Simulation summary

Ru6In5Sn in Cmmm / DFT-r2SCAN / volume: 16 Å³ per atom
MnPd3Zn4 in P4/mmm, -2% biaxial strain in the (001) plane / DFT-PBEsol / volume: 13 Å³ per atom
W3Mo4 in Fmm2, +0.8% uniaxial strain along [001] / MACE-MPA-0 (machine-learned potential) / volume: 16 Å³ per atom
Hf2TaS4Se2 in Cm / rev-vdW-DF2 / volume: 22 Å³ per atom
Sc3CoMn2 in P4/mmm / PET-OMat-S (machine-learned potential) / volume: 17 Å³ per atom
Pt5Ni4Cu in P4/mmm / DFT-PBEsol / volume: 13 Å³ per atom
Ag3CuCl8 in R-3m / PET-MAD-S 1.6 (machine-learned potential) / volume: 21 Å³ per atom
Ba4SnGe3O12 in P1 / PET-OMAD-S (machine-learned potential) / volume: 17 Å³ per atom